DFT results

Te₃As₄ (space group R3̄m) (uniaxial [0001] strain of +3%) was studied in HSE06+D3(BJ), where its computed VBM–CBM gap equals 0.0 eV.
Within rev-vdW-DF2, GaBr₂I (space group C2/m) is found to have a computed VBM–CBM gap of 2.4 eV.
Within DFT-HSE06, Cu₂BiYTe₄ (space group P2/m) is found to have a computed VBM–CBM gap of 1.8 eV.
FeMnYGe₂ (space group I4̄m2) (under biaxial strain of +0.75% in the (001) plane) was studied in HISS, where its computed VBM–CBM gap equals 0.0 eV.
WHfS₃Se (space group R3m) was studied in rVV10, where its computed VBM–CBM gap equals 0.0 eV.
Within HISS+SOC, W₂N₃ (space group P6₃/mmc) (uniaxial [0001] strain of +3.6%) is found to have a computed VBM–CBM gap of 0.0 eV.
Within GW (G0W0 from r2SCAN), Pb₂H₂Cl₄ (space group P2₁/c) is found to have a computed VBM–CBM gap of 2.1 eV.
InNiCoSb (space group Pmma) (under biaxial strain of +1.5% in the (100) plane) was studied in DFT-PBEsol, where its computed VBM–CBM gap equals 0.0 eV.
O (space group C2/c) was studied in r2SCAN+D3(BJ) (remark: doubtful: it relaxed to a cell whose proportions differ from the given one's by over 8%), where its computed VBM–CBM gap equals 0.5 eV.
Ba2VO3H (space group Immm) (at 6 GPa) was studied in DFT-PBEsol (remark: doubtful: it relaxed to a cell whose proportions differ from the given one's by over 8%), where its computed VBM–CBM gap equals 0.2 eV.
Within HSE06+D3(BJ), downeyite (SeO₂) (external pressure of 4.5 GPa) is found to have a computed VBM–CBM gap of 5.1 eV.
Within LC-ωPBE, Ge₂H₁₂B₂N₂ (space group P2₁/c) is found to have a computed VBM–CBM gap of 10.4 eV.
Within DFT-HSE06, Mn2Cl2BrI (space group R3m) (-0.5% uniaxial strain along [0001]) is found to have a computed VBM–CBM gap of 2.9 eV.
Ni₃CoSi₂ (space group P6̄m2) was studied in DFT-r2SCAN, where its computed VBM–CBM gap equals 0.0 eV.
Within DFT-HSE06, Zr₃Hf₃GeSi₂ (space group P6̄2m) (under biaxial strain of +0.5% in the (112̄0) plane) is found to have a computed VBM–CBM gap of 0.0 eV.
NiIr₇Ge₄ (space group C2/m) was studied in HSE03, where its computed VBM–CBM gap equals 0.0 eV.